DFT results

With RPBE//r2SCAN+rVV10, we obtain for the etch step *TiCl + *O + HF(g) + H2O(g) → *TiCl-F + *O-H + H2O(g) (HF splitting its H-F bond over TiCl and O, with H2O as the proton's relay) on chlorinated rutile TiO₂(110) surface with 2.6 terminal and 2.6 bridging Cl atoms per nm² (surface area of 1.15 nm² per cell) (remark: not checked against measurements; includes the strain of a crowded layer; other bonds change too; sensitive to the slab's thickness) a reaction energy (from the separated reactants to the separated products) of -0.48 eV.

Calculations on the reaction NiCl2(g) + H2O(g) → Ni(s) + 1/2 O2(g) + 2 HCl(g) with rev-vdW-DF2 (remark: this method missed its lab check, putting depositions too far uphill) yield an electronic reaction energy of 1.00 eV, a reaction free energy with each gas at 1 bar (200 °C) of 0.70 eV, a reaction free energy with each gas at 1 bar (300 °C) of 0.67 eV and a reaction free energy with each gas at 1 bar (400 °C) of 0.64 eV.

Calculations on Ru(cymene)(chd) adsorbed on Ru(10-15) precovered with 5.9 CO per nm² (1.69 nm² cell, chd: 1,3-cyclohexadiene, cymene: p-cymene) with rev-vdW-DF2 (remark: this method missed its lab check on clean surfaces; an adsorbate's ring lies on the surface, and has nearly left its metal) yield an adsorption energy (negative if bound) of -4.26 eV and a change in adsorption energy from the clean surface (positive if weaker) of 1.41 eV.

With RPBE//r2SCAN+rVV10, we obtain for the reaction CH3* → CH2* + H* (decomposition of an adsorbed fragment; the group's H moves to a surface P atom that is three or more bonds from its site, and its C atom bonds to a surface Ga atom that is two bonds from its site) at two bonded surface atoms (Ga-CH3 and P-H) on (110)-oriented GaP surface, otherwise free of adsorbates (in-plane supercell area of 1.25 nm²) (remark: r2SCAN+rVV10 missed its lab check on barriers) an activation barrier of 2.92 eV and a reverse barrier of 0.80 eV.